Simulation summary

gas-phase reaction Sc(NEtMe)3 → Sc(NEtMe)2 + NEtMe
functional: ωB97M(2)//PBE0-D3(BJ)
remark: not checked against measurements
ΔH<sub>diss</sub>(298 K) of the bond: 364.1 kJ mol⁻¹

reaction S<sub>2</sub>F<sub>10</sub>(g) + e⁻ → SF<sub>5</sub>⁺(g) + SF<sub>5</sub>(g) + 2e⁻, parent molecule: disulfur decafluoride
functional: B2GP-PLYP-D3(BJ)//ωB97X-D3(BJ)
remark: not checked against measurements
thermodynamic threshold energy at 0 K: 11.20 eV

RhAl (rhodium aluminide) (Pm-3m), neutral Rh vacancy, removed Rh referred to the pure element
functional: PBEsol on rescaled r²SCAN geometries
remark: not checked against measurements
defect formation energy: 1.9 eV

bare Mo(110), reaction Mo(CO)6 → Mo(CO)5* + CO* at a full inhibitor layer of hexafluoroacetylacetone (enol) (bound by Hhfac → C5HO2F6* + ½ H2; 2.6 per nm²), less one molecule per cell,, 1.54 nm² cell, gas at 10 Pa
functional: transition-state theory on optB88-vdW//r²SCAN+rVV10
remark: not checked against measurements; from a constrained structure, not a true saddle; the top may be a constrained point on the way into the layer; with estimated vibrations
log₁₀ of the net reaction rate per surface site (s⁻¹) at 150 °C, side reactions ignored: 4.0
log₁₀ of the net reaction rate per surface site (s⁻¹) at 250 °C, side reactions ignored: 3.2
log₁₀ of the net reaction rate per surface site (s⁻¹) at 350 °C, side reactions ignored: 2.5

β-silicon carbide, interstitial N, in the lowest form on its migration path
functional: GGA-PBEsol
remark: not checked against measurements
lowest diagonal component of the elastic dipole tensor in its principal axes, for charge state +1 and a Fermi level at the valence band edge (positive if it swells the crystal): 8.5 eV
median eigenvalue of P<sub>ij</sub> for q = +1 and E<sub>F</sub> = E<sub>v</sub> (positive = lattice expansion): 11.5 eV
largest principal elastic dipole component, q = +1, Fermi level referenced to and set at the VBM (positive sign for lattice dilation): 23.5 eV

the gas-phase ion-pair formation e⁻ + SnCp(OH) → Sn(OH)⁺ + Cp⁻ + e⁻
functional: PBE0-D3(BJ)//ωB97X-D3(BJ)
remark: not checked against measurements
thermodynamic threshold energy at 0 K: 7.68 eV

Co (cobalt) (P6<sub>3</sub>/mmc), free-standing 0.85 nm diameter [0001] nanowire, 22 atoms per repeat
functional: r²SCAN on rescaled PBEsol geometries
remark: this method missed its lab check on elements' work functions
workfunction ϕ: 4.48 eV

PtSi (Pnma), (201) surface, outer planes as cut: Pt/Si/Si/Pt at depths of 0.0/0.3/0.6/0.9 Å, axes: 5.7 × 3.6 × 6.0 Å
functional: rev-vdW-DF2
remark: not checked against measurements
workfunction: 5.1 eV
measured: PtSi (Pnma): work function 4.97 eV

O vacancy in the vicinity of the a-InGaZnO<sub>4</sub>/a-Al<sub>2</sub>O<sub>3</sub> interface, 3.2 Å into the amorphous Al2O3 from interface 1, at a site bonded to 4 Al
functional: HSE
remark: one site in one model; one charge is only metastable; the defect moves or rebonds away from this site; a lower structure may be missing; this method missed its lab check
+2/+1 trap level above the valence band edge of amorphous InGaZnO<sub>4</sub>: 4.26 eV
depth of the (+2/+1) defect level below the conduction band edge of amorphous InGaZnO<sub>4</sub>: -1.64 eV
+2/+1 trap level above the valence band edge of amorphous Al<sub>2</sub>O<sub>3</sub>: 3.99 eV
depth of the (+2/+1) defect level below the conduction band edge of amorphous Al<sub>2</sub>O<sub>3</sub>: 1.45 eV
+2/0 trap level above the valence band edge of amorphous InGaZnO<sub>4</sub>: 3.86 eV
depth of the (+2/0) defect level below the conduction band edge of amorphous InGaZnO<sub>4</sub>: -1.23 eV

clean amorphous InGaZnO<sub>4</sub>, Cl atom (bonded to 2 Zn of the surface) of reacted Cl2 (split into Cl (on Zn) and Cl (on O and Zn)), coverage 0.86 per nm²
functional: PBEsol ΔSCF on r²SCAN+rVV10 geometries
remark: not checked against measurements; one small patch, and a learned potential made the glass; other products may be lower
chemical shift ΔE<sub>b</sub> of the chlorine 2p3/2 binding energy relative to chlorine bonded to chlorine in Cl<sub>2</sub> vapour: -2.91 eV

gaseous SiF2(OiPr), name: difluoro(isopropoxo)silicon
functional: ωB97M-V without VV10//ωB97X-D3(BJ)
total dipole moment: 2.72 D

forward step Ni(CH<sub>3</sub>N(CH<sub>3</sub>)CHCH(CH<sub>3</sub>)O)* → Ni* + CH<sub>3</sub>N(CH<sub>3</sub>)CHCH(CH<sub>3</sub>)O* on the mixed Ni/Si-terminated NiSi(111) surface
functional: harmonic transition-state theory on rev-vdW-DF2
remark: this method missed its lab check on barriers
log10 k<sub>fwd</sub> (s⁻¹) at 200 °C: 6.3
log10 k<sub>fwd</sub> (s⁻¹) at 300 °C: 7.6
log10 k<sub>fwd</sub> (s⁻¹) at 400 °C: 8.6
log10 k<sub>b</sub> (s⁻¹ per site, unit coverages) at 300 °C: 6.8